Calculations on Ba2O6Xe in Fm-3m with HSE06 yield a calculated band gap of 4.00 eV. Calculations on Al2LiRh in R-3m with r²SCAN yield a density of 5.00 g/cm³, an energy above competing phases of 65 meV/atom, a cohesive energy of 4.23 eV/atom and a states at Fermi level of 0.28 per eV per atom. In experiments on TiO (cubic, Fm-3m), the formation enthalpy is -519.7 kJ/mol (298 K). Calculations on TiO in R-3 with r²SCAN yield an energy of formation of -2.72 eV per atom. With r2SCAN+rVV10, we obtain for K7Sc15S18 in R-3 a mean surface energy of the equilibrium shape of 0.27 J/m², a share of the equilibrium shape on its main form of face of 66 %, a flatness of the equilibrium shape of 4.04, an elongation of the equilibrium shape of 1, a sphericity of the equilibrium shape of 0.64 and a formation energy of a 5 nm particle of -1.776 eV per atom. With HSE06, we obtain for Zn2PCl in P41212 a volume of 24.4 Å³ per atom. Calculations on Bi4InTe7 in P-3m1 with RPBE (remark: on (0001)) yield a double layer's capacitance in RPBE of 10.8 μF/cm² and a potential of zero charge in RPBE of -0.15 V. With r2SCAN+rVV10, we obtain for Al2Ca4Sb2Te3 in P63/mmc a net moment of 0.00 μB per atom. Calculations on GaHfSe3 in C2/m with r2SCAN+rVV10 yield a bulk modulus of 28 GPa. With r²SCAN, we obtain for Hf12N13 in P31m a bulk modulus of 252 GPa. With r2SCAN+U, we obtain for PbMgV2O8 in C2/m a volume of 13.2 Å³ per atom. With HSE06, we obtain for AgCsLa2Se4 in Cmcm a calculated least direct gap of 2.17 eV and a calculated band gap with spin-orbit coupling of 2.04 eV. Calculations on the (11-23) surface of Cd5Te4S in R3m with r2SCAN+rVV10 yield a surface energy of 0.43 J/m². With r2SCAN+rVV10, we obtain for the (22-43) CrSi2-type niobium digermanide surface a work function of 4.44 eV. Calculations on LaCuZn in Pnma with r²SCAN yield a volume of 20.8 Å³ per atom. Calculations on BiScO4 in P4/nbm with HSE06+D3 yield a calculated band gap of 2.48 eV. With r²SCAN, we obtain for the (101) AgIn2TiZr4 surface in I4/mcm a surface energy of 1.58 J/m².